DFT (PBEsol) run on W2RuCuAl4 (Pmm2), neutral Cu-on-Al antisite (next to 8 Al and 4 W), 32-atom cell, from the pure elements finished: formation energy = 1.13 eV
r2SCAN meta-GGA run on Ga3Al2N4P (Cm), neutral Al-on-Ga antisite (site 1 of 3), 30-atom cell finished: calculated largest energy gap near the Fermi level = 0.836 eV, calculated E_LUMO − E_HOMO = 0.836 eV
HSE12 run on SnPtS2Te2 (Pm), Se substituting for Te (next to 1 Pt and 2 Sn), 25% Se finished: calculated largest energy gap near the Fermi level = 1.119 eV, calculated E_LUMO − E_HOMO = 1.119 eV
r2SCAN meta-GGA run on RbCuMnTe2 (Imm2), Te_Mn⁰, 30-atom host supercell finished: total spin magnetic moment of the cell = 5.001 μ_B, largest local spin magnetic moment μ_spin = 4.195 μ_B